First-principles data

Calculations on N_ad on CoSi(100) (mixed Co/Si termination) (1.3 N atoms per nm², energetically preferred site) with RPBE on rescaled rev-vdW-DF2 geometries (remark: the same calculation in rev-vdW-DF2 missed its lab check on pure metals; the clean slab may be magnetic) yield an adsorption energy of N relative to gas-phase NH₃ − 3/2 H₂ (negative = exothermic) of 1.16 eV.

With r2SCAN+rVV10 on rescaled rev-vdW-DF2 geometries, we obtain for atomic S on the Si-terminated hexagonal MoSi2(10-11) surface (1.4 S atoms per nm², energetically preferred site) (remark: the same calculation in rev-vdW-DF2 missed its lab check on pure metals) a sulfur chemisorption energy (gas reference: H₂S minus H₂, exothermic negative) of -1.60 eV.

Calculations on single CO₂ molecule + free-standing monolayer h-BN with an 16-atom, four-ring pyrene-shaped pore and 10 rim atoms each terminated by one H (faces of the relaxed defect differ, and one is labelled the upper face) with HSE06-D3(BJ) on r2SCAN+rVV10 geometries (remark: r2SCAN+rVV10 missed its lab check on the few such cases measured) yield an adsorption energy in the physisorption well on the upper side, negative if bound of -0.215 eV.

Calculations on P/Ru(101̄0) (1.4 P atoms per nm², energetically preferred site) with r2SCAN+rVV10 on rescaled rev-vdW-DF2 geometries (remark: the same calculation in rev-vdW-DF2 missed its lab check on pure metals) yield an adsorption energy of P relative to gas-phase PH₃ − 3/2 H₂ (negative = exothermic) of -2.71 eV.

With RPBE on rescaled rev-vdW-DF2 geometries, we obtain for Cl/Cu(100) (1.7 Cl atoms per nm², energetically preferred site) (remark: the same calculation in rev-vdW-DF2 missed its lab check on pure metals) a reaction energy of HCl(g) → Cl* + ½ H₂(g), negative if exothermic of -0.83 eV.

Calculations on atomic P on the Ti(0001) surface (1.9 P atoms/nm², most stable site) with RPBE on rescaled rev-vdW-DF2 geometries (remark: the same calculation in rev-vdW-DF2 missed its lab check on pure metals; magnetic, but relaxed without spin) yield an adsorption energy of P relative to gas-phase PH₃ − 3/2 H₂ (negative = exothermic) of -1.93 eV.

With HSE06-D3(BJ)//r2SCAN+rVV10, we obtain for the reaction AlCH3(g) → AlCH3* (adsorption of a growth species) on H-covered AlN(0001̄) (θ(H) = 3/4 of atop sites, 1.00 nm² surface cell) (remark: not checked against measurements; includes a rearrangement of the surface) an adsorption energy, negative when bound of -1.76 eV.

Calculations on S/Rh(110) (1.6 S atoms per nm², energetically preferred site) with r2SCAN+rVV10 on rescaled rev-vdW-DF2 geometries (remark: the same calculation in rev-vdW-DF2 missed its lab check on pure metals) yield a sulfur chemisorption energy (gas reference: H₂S minus H₂, exothermic negative) of -2.55 eV.

Calculations on the reaction InCl(g) → InCl* (adsorption of a growth species) on clean InP(110) (1.47 nm² cell) with HSE06-D3(BJ)//r2SCAN+rVV10 (remark: not checked against measurements) yield an adsorption energy, negative when bound of -1.76 eV.

With RPBE-D3(0) on r2SCAN+rVV10 geometries, we obtain for one NO molecule on free-standing graphene with a six-atom hole (one ring) whose 6 rim atoms each carry one H (remark: r2SCAN+rVV10 missed its lab check on the few such cases measured) a ΔE_ads in the physisorption well (negative when bound) of -0.182 eV.

Calculations on atomic O on the TiN(100) surface (1.4 O atoms/nm², most stable site) with BEEF-vdW on rescaled rev-vdW-DF2 geometries (remark: the same calculation in rev-vdW-DF2 missed its lab check on pure metals) yield an oxygen chemisorption energy (gas reference: H₂O minus H₂, exothermic negative) of -0.65 eV.

Calculations on the sulfur atom adsorbed on the Si termination of IrSi(011) (in the b < a < c setting, S surface density 1.3 atoms/nm², global-minimum site) with BEEF-vdW on rescaled rev-vdW-DF2 geometries (remark: the same calculation in rev-vdW-DF2 missed its lab check on pure metals) yield a sulfur chemisorption energy (gas reference: H₂S minus H₂, exothermic negative) of -1.06 eV.